1. Cl-passivated Si(100)-2×1 with each dimer atom bonded to one Cl, tricarbonyl(trimethylenemethane)ruthenium adsorbed, 1.18 nm² cell: r2SCAN+rVV10 shortest distance from the molecule's C to the surface's Cl 3.37 Å
2. a-Si2N2O surface with 1.7 NH2 nm⁻², 3.4 OH nm⁻² and 3.4 NH nm⁻², reaction O-H* + Hf(NMe2)4 → O-Hf(NMe2)3* + HNMe2 (Hf(NMe2)4 = tetrakis(dimethylamido)hafnium) at a full inhibitor layer of (dimethylamino)trimethylsilane (bound by SiMe3(NMe2) + H* → SiC3H9* + C2H7N; 2.5 per nm²), less one molecule per cell,, 1.18 nm² cell: optB88-vdW//r2SCAN+rVV10 (remark: not checked against measurements; its edge-sharing tetrahedra may be unusually reactive; one patch of a glass that a learned potential made; the slab has a lower form) transition-state energy (relative to the separated reactants) -0.48 eV, activation barrier (from the adsorbed state) 0.65 eV, shift of the transition-state energy by the inhibitor (inhibited less uninhibited surface, each at its best site) 1.03 eV, reaction energy (from the separated reactants to the adsorbed products) -1.51 eV, reaction energy (from the separated reactants to the separated products) -0.80 eV
3. clean TiN(100) surface, reaction [C3H7Cl2Si]* + MoCl5 → Cl* + [C3H7Cl2Si]MoCl4* at a full inhibitor layer of trichloro(propyl)silane (bound by Si(nPr)Cl3 → SiC3H7Cl2* + Cl*; 1.7 per nm²), 1.78 nm² cell: r2SCAN+rVV10 (remark: not checked against measurements; in the adsorbed product the ligand only bridges to the surface) reaction energy (from the separated reactants to the adsorbed products) -2.97 eV
4. bare (110) face of tungsten, reaction WOCl4 → WOCl4* (between the inhibitors) at a full inhibitor layer of butanethiol (bound by BuSH → C4H9S* + ½ H2; 6.1 per nm²), less one molecule per cell,, 1.48 nm² cell, gas at 10 Pa: transition-state theory on rev-vdW-DF2//r2SCAN+rVV10 (remark: not checked against measurements; a lower path may exist; from a constrained structure, not a true saddle; its electronic state is in doubt; the inhibitors move aside, over an unknown barrier; the reference layer relaxed to a lower form; the top may be a constrained point on the way into the layer; with estimated vibrations) log10 of the reverse rate constant in s⁻¹ (400 °C) 4.0, log10 of the reaction probability per collision (400 °C) -0.5
5. a-SiO2 with a surface OH coverage of 4.1 per nm², reaction RuCpEt(CO)2 → Ru(C5H5)Et(CO)* + CO (RuCpEt(CO)2 = dicarbonyl(cyclopentadienyl)(ethyl)ruthenium) at a full inhibitor layer of acetic acid (bound by AcOH + OH* → C2H3O2* + H2O; 3.4 per nm²), 1.45 nm² cell, gas at 10 Pa: transition-state theory on optB88-vdW//r2SCAN+rVV10 (remark: not checked against measurements; one patch of a glass that a learned potential made; the separated products may be too high; the slab has a lower form; with estimated vibrations) Arrhenius activation energy of desorption of the gaseous product (250 °C) 0.32 eV, log10 of the rate constant of desorption of the gaseous product in s⁻¹ (250 °C) 11.2
6. hydroxylated wurtzite ZnO(0001) (5.6 bridging OH/nm²), tetrakis(dimethylamido)hafnium adsorbed on a full inhibitor layer of (dimethylamino)trimethylsilane (bound by SiMe3(NMe2) + H* → SiC3H9* + C2H7N; 2.8 per nm²), 1.44 nm² cell, gas at 10 Pa: transition-state theory on r2SCAN+rVV10 (remark: not checked against measurements; the polar slab has an unscreened field; with estimated vibrations) log10 of the equilibrium fractional coverage by the intact molecule, ignoring reactions (250 °C) -10.7
7. amorphous WO3 with 4.1 OH per nm² (a model of tungsten's native oxide), carrying the product of O-H* + Ru(dmpd)2 → O-Ru(dmpd)* + Hdmpd, H2 adsorbed, 1.46 nm² cell: r2SCAN+rVV10 (remark: not checked against measurements; one patch of a glass that a learned potential made; the precursor's own reaction is doubtful) molecular adsorption energy (negative if bound) -0.55 eV
8. bare Co(0001), reaction CoCp(CO)2 → Co(C5H5)(CO)* + CO* (CoCp(CO)2 = dicarbonyl(cyclopentadienyl)cobalt) at a full inhibitor layer of acetylacetone (enol) (bound by Hacac → C5H7O2* + ½ H2; 2.7 per nm²), less one molecule per cell,, 1.47 nm² cell: rev-vdW-DF2//r2SCAN+rVV10 (remark: not checked against measurements; a structure isn't fully relaxed) reaction energy (from the separated reactants to the adsorbed products) -1.75 eV
9. La2O3(0001) (hexagonal, hydroxylated, 10.0 OH/nm²), reaction MoO2Cl2 → MoO2Cl* + Cl*, 1.20 nm² cell: r2SCAN+rVV10 (remark: this method missed its lab check on barriers; a higher saddle may lie on the way; an unconfirmed saddle; other bonds change too; the slab has a lower form; the surface has many forms, and lower ones may exist) transition-state energy (relative to the separated reactants) -3.05 eV
10. a-HfO2 with a surface OH coverage of 6.7 per nm², (cyclopentadienyl)tris(dimethylamido)hafnium adsorbed on a full inhibitor layer of 1,2,4-triazole (bound by triazole + OH* → C2H2N3* + H2O; 4.2 per nm²), less one molecule per cell,, 1.19 nm² cell: transition-state theory on rev-vdW-DF2//r2SCAN+rVV10 (remark: not checked against measurements; one patch of a glass that a learned potential made; with estimated vibrations) Arrhenius activation energy of molecular desorption (250 °C) 0.76 eV, log10 of the rate constant of molecular desorption in s⁻¹ (150 °C) 10.1, log10 of the rate constant of molecular desorption in s⁻¹ (250 °C) 11.8, log10 of the rate constant of molecular desorption in s⁻¹ (350 °C) 13.0
11. bare Cu(100), reaction Ru(tmm)(CO)3 → Ru(tmm)(CO)2* + CO* (Ru(tmm)(CO)3 = tricarbonyl(trimethylenemethane)ruthenium) at a full inhibitor layer of (dimethylamino)trimethylsilane (bound by SiMe3(NMe2) → SiC5H14N* + ½ H2; 2.0 per nm²), 1.01 nm² cell, gas at 10 Pa: transition-state theory on r2SCAN+rVV10 (remark: not checked against measurements; the product can fall back, so it assumes a further step that takes 1 s; with estimated vibrations) log10 of the net rate per site in s⁻¹, ignoring competing reactions (150 °C) -18.4, log10 of the net rate per site in s⁻¹, ignoring competing reactions (250 °C) -17.3, log10 of the net rate per site in s⁻¹, ignoring competing reactions (350 °C) -16.6
12. disordered RuO2 layer on Ru(0001), with 3.8 OH per nm² (a model of ruthenium's native oxide), reaction HfCl4 → HfCl3* + Cl* at a full inhibitor layer of 3-hexyne (bound by hexyne → C6H10*; 0.6 per nm²), 1.57 nm² cell: optB88-vdW//r2SCAN+rVV10 (remark: not checked against measurements; its electronic state is in doubt; one patch of a glass that a learned potential made) transition-state energy (relative to the separated reactants) -2.09 eV, activation barrier (from the adsorbed state) 0.30 eV, shift of the transition-state energy by the inhibitor (inhibited less uninhibited surface, each at its best site) -0.23 eV, reaction energy (from the separated reactants to the adsorbed products) -2.10 eV
13. (2×2) oxygen-covered Ru(0001) surface (¼ ML in threefold hcp sites), reaction Ru(tmm)(CO)3 → C7H5O3Ru* + H* (by C-H scission, on the surface's metal atoms; Ru(tmm)(CO)3 = tricarbonyl(trimethylenemethane)ruthenium) at a full inhibitor layer of aniline (bound by aniline → C6H6N* + ½ H2; 4.0 per nm²), 1.76 nm² cell: r2SCAN+rVV10 (remark: an unconfirmed saddle; includes a rearrangement of the surface; the inhibitors move aside, over an unknown barrier) Bader charge of the reacting Ru atom at the transition state 0.16 e, Bader charge of the reacting C atom at the transition state -0.31 e, Bader charge of the reacting H atom at the transition state -0.06 e
14. Cu2O(100) with 5.6 bridging OH per nm² (a model of copper's native oxide), carrying the product of O-H* + RuCpEt(CO)2 → O-RuEt(CO)2* + CpH, reaction RuEt(CO)2* + H2 → RuH(CO)2* + C2H6, 1.43 nm² cell, gas at 10 Pa: transition-state theory on rev-vdW-DF2//r2SCAN+rVV10 (remark: not checked against measurements; a higher saddle may lie on the way; its electronic state is in doubt; the path was followed in a higher electronic state; the precursor's own reaction is doubtful) log10 of the net rate per site in s⁻¹, ignoring competing reactions (150 °C) -10.5, log10 of the net rate per site in s⁻¹, ignoring competing reactions (250 °C) -8.0, log10 of the net rate per site in s⁻¹, ignoring competing reactions (350 °C) -6.3, log10 of the net rate per site in s⁻¹, ignoring competing reactions (450 °C) -5.1
15. amorphous Si3N4 with 4.3×10¹⁴ cm⁻² NH2 and 4.3×10¹⁴ cm⁻² NH, tetrakis(dimethylamido)hafnium adsorbed on a full inhibitor layer of benzoic acid (bound by PhCOOH + NH2* → C7H5O2* + NH3; 4.3 per nm²), 1.16 nm² cell, gas at 10 Pa: transition-state theory on rev-vdW-DF2//r2SCAN+rVV10 (remark: not checked against measurements; one patch of a glass that a learned potential made; the slab has a lower form; with estimated vibrations) log10 of the equilibrium fractional coverage by the intact molecule, ignoring reactions (250 °C) -9.7
16. a-TiO2 with a surface OH coverage of 4.1 per nm², TiCl4 adsorbed on a full inhibitor layer of acetylacetone (enol) (bound by Hacac + OH* → C5H7O2* + H2O; 2.0 per nm²), less one molecule per cell,, 1.46 nm² cell: transition-state theory on r2SCAN+rVV10 (remark: not checked against measurements; a better pose may have been missed; one patch of a glass that a learned potential made; with estimated vibrations) Arrhenius activation energy of molecular desorption (250 °C) 0.96 eV, log10 of the prefactor of molecular desorption in s⁻¹ (250 °C) 17.3, log10 of the rate constant of molecular desorption in s⁻¹ (150 °C) 5.8, log10 of the rate constant of molecular desorption in s⁻¹ (250 °C) 8.0, log10 of the rate constant of molecular desorption in s⁻¹ (350 °C) 9.5
17. bare (110) face of molybdenum, reaction Mo(CO)6 → Mo(CO)6* (between the inhibitors) at a full inhibitor layer of pyridine (bound by pyridine → C5H4N* + ½ H2; 4.6 per nm²), less one molecule per cell,, 1.54 nm² cell, gas at 10 Pa: transition-state theory on r2SCAN+rVV10 (remark: not checked against measurements; from a constrained structure, not a true saddle; other bonds change too; the top may be a constrained point on the way into the layer; with estimated vibrations) log10 of the net rate per site in s⁻¹, ignoring competing reactions (250 °C) 2.9, log10 of the net rate per site in s⁻¹, ignoring competing reactions (350 °C) 1.7
18. NiSi(010) (bare, space group Pnma, shortest axis b), (cyclopentadienyl)tris(dimethylamido)hafnium adsorbed, 1.13 nm² cell: rev-vdW-DF2//r2SCAN+rVV10 (remark: not checked against measurements; the slab has a lower form) molecular adsorption energy (negative if bound) -1.83 eV
19. wz-CoO(0001) with 5.7 bridging OH nm⁻², as a model of the native oxide on cobalt, reaction Ru(EtCp)2 → C14H17Ru* + H* (by C-H scission, and then H2O leaves to the gas; Ru(EtCp)2 = bis(ethylcyclopentadienyl)ruthenium) at a full inhibitor layer of (dimethylamino)trimethylsilane (bound by SiMe3(NMe2) + H* → SiC3H9* + C2H7N; 2.8 per nm²), 1.40 nm² cell, gas at 10 Pa: transition-state theory on rev-vdW-DF2//r2SCAN+rVV10 (remark: not checked against measurements; from a constrained structure, not a true saddle; the highest top is that of the by-product's leaving; the true top may be higher; this method nearly closes the oxide's gap; with estimated vibrations) log10 of the net rate per site in s⁻¹, ignoring competing reactions (150 °C) -28.6, log10 of the net rate per site in s⁻¹, ignoring competing reactions (250 °C) -23.4, log10 of the net rate per site in s⁻¹, ignoring competing reactions (350 °C) -19.8
20. AlN(0001) terminated by 75% Al-NH2 and 25% Al-NH3, following the surface step N-H(s) + MoOCl4 → N-MoOCl3(s) + HCl, reaction MoOCl3* + H2 → MoHCl3(OH)*, 1.00 nm² cell, gas at 10 Pa: transition-state theory on r2SCAN+rVV10 (remark: not checked against measurements; the polar slab has an unscreened field; the precursor's own reaction is doubtful; the product can fall back, so it assumes a further step that takes 1 s; with estimated vibrations) log10 of the net rate per site in s⁻¹, ignoring competing reactions (150 °C) -19.3, log10 of the net rate per site in s⁻¹, ignoring competing reactions (250 °C) -16.3, log10 of the net rate per site in s⁻¹, ignoring competing reactions (350 °C) -15.5, log10 of the net rate per site in s⁻¹, ignoring competing reactions (450 °C) -14.9
21. bare (111) face of platinum, reaction Ru(tmm)(CO)3 → C7H5O3Ru* + H* (by C-H scission; Ru(tmm)(CO)3 = tricarbonyl(trimethylenemethane)ruthenium) at a full inhibitor layer of butylphosphonic acid (bound by BuPO3H2 → PC4H10O3* + ½ H2; 4.8 per nm²), less one molecule per cell,, 1.67 nm² cell, gas at 10 Pa: transition-state theory on optB88-vdW//r2SCAN+rVV10 (remark: not checked against measurements; an unconfirmed saddle; the reference layer relaxed to a lower form; with estimated vibrations) Arrhenius activation energy of the reaction from the adsorbed state (250 °C) 1.91 eV, log10 of the rate constant of the reaction from the adsorbed state in s⁻¹ (250 °C) -6.6, log10 of the reverse rate constant in s⁻¹ (250 °C) -5.6, log10 of the reaction probability per collision (250 °C) -16.6
22. bare cubic TaN(100), distorted, aniline adsorbed, 1.54 nm² cell: transition-state theory on rev-vdW-DF2//r2SCAN+rVV10 (remark: not checked against measurements; a structure isn't fully relaxed; its electronic state is in doubt; the ideal slab's distortion is peculiar to this cell) Arrhenius activation energy of molecular desorption (250 °C) 2.11 eV, log10 of the rate constant of molecular desorption in s⁻¹ (150 °C) -6.1, log10 of the rate constant of molecular desorption in s⁻¹ (250 °C) -1.2, log10 of the rate constant of molecular desorption in s⁻¹ (350 °C) 2.0, log10 of the rate constant of molecular desorption in s⁻¹ (450 °C) 4.3
23. a-Al2O3 with a surface OH coverage of 7.2 per nm², reaction O-H* + MoCl5 → O-MoCl4* + HCl at a full inhibitor layer of phenylphosphonic acid (bound by PhPO3H2 + OH* → PC6H6O3* + H2O; 3.6 per nm²), 1.11 nm² cell, gas at 10 Pa: transition-state theory on HSE06-D3(BJ)//r2SCAN+rVV10 (remark: not checked against measurements; a higher saddle may lie on the way; one patch of a glass that a learned potential made; the slab has a lower form; with estimated vibrations) log10 of the rate constant of the reaction from the adsorbed state in s⁻¹ (400 °C) -18.2